r²SCAN gives CaLaRu4Ge4 [P4/mmm] a B0 of 117 GPa.